MACE-MPA-0 (machine-learned potential) run on V8CrFe3 (space group C2/m) finished: lowest zone-centre optic mode frequency (negative when imaginary) = 133.0 cm^-1
SevenNet-0 (machine-learned potential) run on Ag3SbO4 (space group C2/c) finished: lowest zone-centre optic mode frequency (negative when imaginary) = 20.53 cm^-1
PET-OMat-S (machine-learned potential) run on In3Al3Sb4As2 (space group P3m1, trigonal) finished: lowest zone-centre optic mode frequency (negative when imaginary) = 25.19 cm^-1
DFT (LDA) run on ScAgSeTe (space group R3m, rhombohedral) finished: lowest zone-centre optic mode frequency (negative when imaginary) = 69.01 cm^-1
rVV10 run on Cr2Ga2Se5 (space group P-3m1) finished: lowest zone-centre optic mode frequency (negative when imaginary) = 28.33 cm^-1
SevenNet-0 (machine-learned potential) run on YLaGeN2O2 (space group P3m1, trigonal) finished: lowest zone-centre optic mode frequency (negative when imaginary) = 69.82 cm^-1
PET-OMat-S (machine-learned potential) run on Sn4Ni2Ag (space group R-3m, rhombohedral) finished: lowest zone-centre optic mode frequency (negative when imaginary) = 60.09 cm^-1
PET-OMat-S (machine-learned potential) run on RuFeNb6 (space group Pm-3, cubic) finished: lowest zone-centre optic mode frequency (negative when imaginary) = 123.8 cm^-1
DFT-PBEsol run on AlGaPAs (space group Pmm2, orthorhombic), P = 1.5 GPa finished: lowest zone-centre optic mode frequency (negative when imaginary) = 90.50 cm^-1, average ε∞ = 10.26, long-wavelength index of refraction (isotropic average) = 3.203
DFT-PBEsol run on PdNbNO (space group P4/nmm, tetragonal) finished: lowest zone-centre optic mode frequency (negative when imaginary) = -370.5 cm^-1
MACE-MPA-0 (machine-learned potential) run on CdLaCsCl6 (space group P312, trigonal) finished: lowest zone-centre optic mode frequency (negative when imaginary) = 36.41 cm^-1
SevenNet-l3i5 (machine-learned potential) run on Sn2Ir2La (space group I4/mmm, tetragonal) (remark: doubtful: it relaxed to a cell whose proportions differ from the given one's by over 8%) finished: lowest zone-centre optic mode frequency (negative when imaginary) = -29.62 cm^-1
MACE-MPA-0 (machine-learned potential) run on KCs2HTe2O8 (space group C2/m, monoclinic) finished: lowest zone-centre optic mode frequency (negative when imaginary) = -326.9 cm^-1
GFN1-xTB (tight binding) run on Al5InNAs5 (space group P3m1, trigonal) finished: lowest zone-centre optic mode frequency (negative when imaginary) = -42.37 cm^-1
MACE-MPA-0 (machine-learned potential) run on Co5Rh3 (space group Pmm2, orthorhombic) finished: lowest zone-centre optic mode frequency (negative when imaginary) = 89.51 cm^-1
DFT-PBEsol run on ZnCd2S2Se (space group P3m1, trigonal), P = 3 GPa finished: lowest zone-centre optic mode frequency (negative when imaginary) = 30.18 cm^-1
rev-vdW-DF2 run on Sn2SBr2 (space group R-3m, rhombohedral) finished: lowest zone-centre optic mode frequency (negative when imaginary) = 46.97 cm^-1
DFT-PBEsol run on Al2CaS4 (space group I422, tetragonal), +1.6% [100] uniaxial strain, lateral dimensions fixed finished: lowest zone-centre optic mode frequency (negative when imaginary) = 70.78 cm^-1, average ε∞ = 5.202, long-wavelength index of refraction (isotropic average) = 2.281
Stillinger-Weber (force field) run on ZnHg3S2Se2 (space group Cmm2, orthorhombic) finished: lowest zone-centre optic mode frequency (negative when imaginary) = 68.60 cm^-1
PET-OMat-S (machine-learned potential) run on ZnHgSeTe (space group P-4m2, tetragonal) finished: lowest zone-centre optic mode frequency (negative when imaginary) = 25.49 cm^-1
MACE-MPA-0 (machine-learned potential) run on Be3Zn4S5Se2 (space group R3m) finished: lowest zone-centre optic mode frequency (negative when imaginary) = 40.25 cm^-1
SevenNet-0 (machine-learned potential) run on Mn2Co5 (space group R-3m) finished: lowest zone-centre optic mode frequency (negative when imaginary) = 64.44 cm^-1
SevenNet-l3i5 (machine-learned potential) run on W3Si5C8 (space group P3m1, trigonal) finished: lowest zone-centre optic mode frequency (negative when imaginary) = 37.36 cm^-1
DFT-PBEsol run on Al5W2Nb (space group P4/mmm, tetragonal) finished: lowest zone-centre optic mode frequency (negative when imaginary) = 86.57 cm^-1, R(589 nm) = 56.79 %, refractive index at a wavelength of 589 nm = 4.136, 589 nm extinction coefficient = 3.451, refractive index at a wavelength of 193 nm = 2.039, 193 nm extinction coefficient = 2.836
PET-OMat-S (machine-learned potential) run on Ag2LiSbSe4 (space group P-42m, tetragonal) finished: lowest zone-centre optic mode frequency (negative when imaginary) = 11.55 cm^-1
r²SCAN+D3(BJ) run on C26H26Br2N2O3 (space group P-1, triclinic) finished: lowest zone-centre optic mode frequency (negative when imaginary) = 15.17 cm^-1
PET-MAD-S 1.6 (machine-learned potential) run on Ca3Ag3AsP2 (space group P-6) finished: lowest zone-centre optic mode frequency (negative when imaginary) = 71.33 cm^-1
DFT-PBEsol run on ZnZr3P (space group Cmcm, orthorhombic) finished: lowest zone-centre optic mode frequency (negative when imaginary) = 70.23 cm^-1
PET-OMat-S (machine-learned potential) run on AlPt2Ti (space group P4/mmm, tetragonal) finished: lowest zone-centre optic mode frequency (negative when imaginary) = 75.22 cm^-1
PET-OMAD-S (machine-learned potential) run on HfV2N2 (space group Immm) finished: lowest zone-centre optic mode frequency (negative when imaginary) = 131.1 cm^-1
MACE-MPA-0 (machine-learned potential) run on FeGaCu2O4 (space group P-6m2, hexagonal) finished: lowest zone-centre optic mode frequency (negative when imaginary) = 32.11 cm^-1
DFT-PBEsol run on WMoCo8Al2 (space group P3m1) finished: lowest zone-centre optic mode frequency (negative when imaginary) = 57.66 cm^-1